DFT results

- CrP in I41md, tetragonal: WC DOS near EF (about ±0.2 eV) 0.992 states/eV per atom, average vF 2.222 10⁵ m/s
- CrNb7 in I4/mmm, tetragonal: HSEsol DOS near EF (about ±0.2 eV) 1.046 states/eV per atom
- Cu2NiAl3 in P4mm, tetragonal: DFT (PBEsol) DOS near EF (about ±0.2 eV) 0.169 states/eV per atom
- Ti3SSe3Te2 in P3m1, trigonal, with the lattice vectors of Zr3SSe3Te2: r²SCAN-L DOS near EF (about ±0.2 eV) 0.483 states/eV per atom
- L10 IrV: DFT (LDA) DOS near EF (about ±0.2 eV) 1.057 states/eV per atom, average vF 4.650 10⁵ m/s, shear modulus (VRH average) 141.9 GPa, Young's modulus (Voigt–Reuss–Hill average) 370.3 GPa, elastic constant C11 569.4 GPa, elastic constant C12 131.3 GPa
- W3Ag in Fm-3m, cubic: AM05 DOS near EF (about ±0.2 eV) 1.178 states/eV per atom
- Co3ZrTi2 in P4/mmm, tetragonal: N12 DOS near EF (about ±0.2 eV) 0.936 states/eV per atom
- InNiCo2 in P4/mmm, tetragonal: PBEsol+SOC DOS near EF (about ±0.2 eV) 1.394 states/eV per atom, largest on-site spin moment 1.499 Bohr magnetons, max. abs. orbital moment on a single atom 0.100 Bohr magnetons
- Al5CuPtAg in P4mm, tetragonal: OFR2 DOS near EF (about ±0.2 eV) 0.295 states/eV per atom
- Mo4CrMn3 in P4/mmm, on the lattice of V4CrMn3: BEEF-vdW DOS near EF (about ±0.2 eV) 1.103 states/eV per atom
- Pd3MnFe4 in P4/mmm, tetragonal: DFT (r2SCAN) DOS near EF (about ±0.2 eV) 0.567 states/eV per atom, electron spin polarization in an energy window around EF -53.98 %, largest on-site spin moment 3.568 Bohr magnetons
- Ti2HfTe6 in P-31m, trigonal: DFT (LDA) (remark: doubtful: the average over energy may be far from the value at the Fermi level itself, and can even change the other way) DOS near EF (about ±0.2 eV) 0.490 states/eV per atom
- Sn3Rh5 in Cmmm, orthorhombic: DFT (PBEsol) DOS near EF (about ±0.2 eV) 0.554 states/eV per atom, shear modulus (VRH average) 83.84 GPa, Young's modulus (Voigt–Reuss–Hill average) 220.6 GPa, νH 0.316, polycrystalline longitudinal sound velocity 5.208 km/s, polycrystalline transverse sound velocity 2.703 km/s
- Ag4TiMg in Cmmm, orthorhombic, -0.75% [100] uniaxial strain: SCAN+rVV10 DOS near EF (about ±0.2 eV) 0.413 states/eV per atom
- Au in Fm-3m, +2.4% uniaxial strain along [110]: DFT (r2SCAN) DOS near EF (about ±0.2 eV) 0.270 states/eV per atom, average vF 14.28 10⁵ m/s
- AgY2Mg in Amm2, orthorhombic: OFR2 DOS near EF (about ±0.2 eV) 1.257 states/eV per atom, average vF 2.393 10⁵ m/s, total energy with respect to the P4/mmm structure 86.02 meV/atom
- Ag3RhBa4 in R-3m, rhombohedral: DFT (LDA) DOS near EF (about ±0.2 eV) 0.575 states/eV per atom
- VSi in Fm-3m, cubic: DFT (PBEsol) DOS near EF (about ±0.2 eV) 0.980 states/eV per atom, average vF 3.587 10⁵ m/s, total energy with respect to the P213 structure 491.3 meV/atom
- Au4Ag5 in I4/mmm: DFT (PBEsol) DOS near EF (about ±0.2 eV) 0.263 states/eV per atom
- SrRuO3 in I4/mcm, +2.4% biaxial strain in the (100) plane, other dimensions held: DFT (r2SCAN) DOS near EF (about ±0.2 eV) 0.280 states/eV per atom, electron spin polarization in an energy window around EF -70.80 %, largest on-site spin moment 1.514 Bohr magnetons, strain energy Es 16.63 meV/atom, mean in-plane normal stress in the tension-positive convention 8.948 GPa [experiment: unstrained SrRuO3 (perovskite, Pnma): ordered moment = 1.4 μB (for Ru, neutron diffraction)]
- VHfTi2N4 in R3m, rhombohedral: v2-sregTM DOS near EF (about ±0.2 eV) 0.477 states/eV per atom
- Mo3Se4Te2 in Cm, monoclinic, P = 4.5 GPa: rev-vdW-DF2 DOS near EF (about ±0.2 eV) 0.596 states/eV per atom
- ZnMn in P4/mmm, tetragonal: MS-PBEl DOS near EF (about ±0.2 eV) 0.636 states/eV per atom, average vF 4.329 10⁵ m/s, electron spin polarization in an energy window around EF -59.71 %, largest on-site spin moment 3.339 Bohr magnetons [experiment: Mn0.50Zn0.50 (alloy, β1, CsCl type, Pm-3m): ordered moment = 3.4 μB (for Mn, canted, total Mn moment, neutron diffraction)]
- TaMnSe3 in P21/m, monoclinic: DFT (LDA) DOS near EF (about ±0.2 eV) 0.568 states/eV per atom, largest on-site spin moment 3.183 Bohr magnetons